intermetallic V₁₃Ga₃ [Amm2] by r²SCAN -> bulk modulus 143 GPa
intermetallic WIr₂Al₈ [Immm] by r²SCAN -> density of states at the Fermi level with spin-orbit coupling 0.15 per eV per atom, SOC-corrected cohesive energy 5.03 eV/atom
hafnium tin boride (Hf₃SnB) [Cmcm] by r²SCAN -> average interband ε₂ between 800 and 2500 nm 18
calcium hafnium oxide (CaHfO₃) [R3̄] by HSE -> calculated E_gap 6.67 eV
C₁₃H₁₆Cl₂N₄O₄S [P1̄] by r²SCAN+rVV10 -> formation energy -0.25 eV/atom
intermetallic Nd₂Cu₂Cd [Cmmm] by r²SCAN -> unscreened free-carrier plasma energy ħω_p 3.92 eV, smallest principal value of unscreened ħω_p 3.27 eV, lowest plasmon excitation energy 12.15 eV, quasi-static Q_LSPR (−ε_1/ε_2) at 633 nm 0.54, total solar absorptance of an opaque surface 38 %, luminous transmittance T_lum for a 10 nm thin film 37 %
intermetallic VPd₃Au₂ [C2/m] by r²SCAN -> formation energy -0.16 eV/atom
Sn2Te3 [Pnma] by r²SCAN+rVV10 -> N(E_F) 0.10 per eV per atom
intermetallic MoIrZn [P4mm] by r²SCAN -> formation energy -0.22 eV/atom
La2Fe4Sb5 [Cm] by r²SCAN -> mean net atomic charge of La from Bader analysis 1.51 e, mean net atomic charge of Fe from Bader analysis 0.15 e, mean net atomic charge of Sb from Bader analysis -0.73 e
stannite Cu₂CdSnS₄ [I4̄2m], 119Sn Mössbauer spectrum by r²SCAN -> tin isomer shift referenced to SnO₂ or CaSnO₃ 1.62 mm/s, QS(Sn) 0.12 mm/s, principal EFG component V_zz at the Sn site -1.49 ×10²¹ V/m², EFG asymmetry (Sn) 0.00
wolframite InTaO₄ by r²SCAN -> mean net atomic charge of In from Bader analysis 2.05 e, mean net atomic charge of Ta from Bader analysis 3.03 e, mean net atomic charge of O from Bader analysis -1.27 e
C₁₆H₁₅N₃ [P1̄] by r²SCAN+rVV10 -> average Bader volume of C 9.8 Å3, average Bader volume of H 6.7 Å3, average Bader volume of N 13.2 Å3
CePd2Ga [Pnma] by r²SCAN -> number of electrons in occupied 5d states per Ce atom 2.1, DOS-weighted average of E − E_F over occupied Ce 5d states -2.59 eV, number of electrons in occupied 4f states per Ce atom 1.2, DOS-weighted average of E − E_F over occupied Ce 4f states -0.40 eV, number of electrons in occupied 4d states per Pd atom 9.2, DOS-weighted average of E − E_F over occupied Pd 4d states -3.31 eV
C₃₁H₃₂BrN₃O₃ [P1] by r²SCAN+rVV10 -> ratio of bulk modulus to shear modulus 4.03, P-wave velocity V_P 3.26 km s⁻¹, transverse wave speed c_T 1.41 km s⁻¹, Debye velocity 1.59 km s⁻¹, θ_D 225 K, κ_min 0.77 W/mK
hafnium rhodium oxide (Hf₈Rh₂O) [C2/m] by r²SCAN -> d_NN(Hf–O) 2.29 Å, d_NN(Hf–Rh) 2.62 Å
lithium copper fluoride (Li₂Cu₂F₅) [P2₁/m] by HSE -> largest absolute integrated magnetization in any Cu atomic sphere 0.58 Bohr magnetons
intermetallic Sc₅MgZn₃ [P6₃/mcm] by r²SCAN -> average interband ε₂ between 800 and 2500 nm 38
Y₄GaSbTe₂ [P2/m] by r²SCAN+rVV10 -> elastic modulus c46 20.3 GPa
intermetallic ScAg₂Zn [F4̄3m] by r²SCAN -> C_abs/V of a small sphere in water (400–700 nm) 29 μm²/μm³, C_abs/V of a small sphere in water (700–1350 nm) 5.3 μm²/μm³
intermetallic YRh₂Al₉ [I4₁/amd] by r²SCAN -> orbital-resolved DOS at E_F for Y 4d (eV⁻¹ per Y atom) 0.56, orbital-resolved DOS at E_F for Rh 4d (eV⁻¹ per Rh atom) 0.24, orbital-resolved DOS at E_F for Al 3p (eV⁻¹ per Al atom) 0.21
HfGa [Pbcm] by r²SCAN -> elastic modulus c11 250 GPa, elastic modulus c12 88.0 GPa, elastic modulus c13 75.4 GPa, elastic modulus c22 242 GPa, elastic modulus c23 58.6 GPa, elastic modulus c33 225 GPa
lutetium platinum germanide (LuPtGe) [Pnma] by r²SCAN -> elastic modulus c11 207 GPa, elastic modulus c12 71.7 GPa, elastic modulus c13 81.8 GPa, elastic modulus c22 243 GPa, elastic modulus c23 151 GPa, elastic modulus c33 234 GPa
calcium palladium nitride (Ca₃PdN) [Pm3̄m] by r²SCAN -> bulk modulus 60 GPa
BaYMnS4 [P-1] by r²SCAN -> m_h* (11° from c*) 1.9 m_0, hole mass m_h at 6° off the b-axis 8.9 m_0, m* of holes at 10° from the normal to (100) 13 m_0
PtSiAs [Pbca] by r²SCAN -> number of electrons in occupied 4p states per As atom 3.5, DOS-weighted average of E − E_VBM over occupied As 4p states -3.53 eV
barium aluminum antimonide (Ba₄AlSb₄) [P4₂/nmc] by r²SCAN+rVV10 -> reflectivity (450 nm) 29 %, reflectivity (550 nm) 29 %, reflectivity (633 nm) 28 %, reflectivity (650 nm) 28 %
CdIn2UCl8 [P2/m] by r²SCAN+U shifted to the HSE06 gap -> calculated absorption onset energy minus bandgap 0.57 eV, photon energy hν at the 10 per micron onset of direct absorption 4.15 eV, direct absorption coefficient at 589 nm 0.00 per μm, maximum theoretical PV efficiency for a 0.5-micrometer-thick absorber (direct absorption only) 8.6 %
intermetallic V₂CuAu [P4mm] by r²SCAN -> mean net atomic charge of V from Bader analysis 0.70 e, mean net atomic charge of Cu from Bader analysis -0.37 e, mean net atomic charge of Au from Bader analysis -1.02 e
sodium cerium plutonium sulfide (Na₃CePu₂S₆) [C2/m] by r²SCAN -> unsigned on-site spin magnetic moment (Ce, w/ SOC) 1.01 Bohr magnetons, unsigned on-site spin magnetic moment (Pu, w/ SOC) 4.55 Bohr magnetons, total spin mag. moment incl. SO coupling 10.68 μB per formula unit
rubidium actinium bismuth selenide (Rb₃AcBi₂Se₆) [C2/m] by r²SCAN+rVV10 -> m*_DOS (electrons) 0.90 m_0, conduction-band effective DOS at 300 K 2.2e+19 per cm³, CB1–CB2 separation 0.69 eV, hole eff. mass 2.0 m_0, DOS effective mass m*_DOS (holes) 7.6 m_0, N_V (300 K) 5.2e+20 per cm³
scandium bismuth nitride (Sc₅Bi₃N) [P6₃/mcm] by r²SCAN -> volume dependence of the magnetic moment, ∂ln m/∂ln V -1.47, bulk modulus of elasticity 70.1 GPa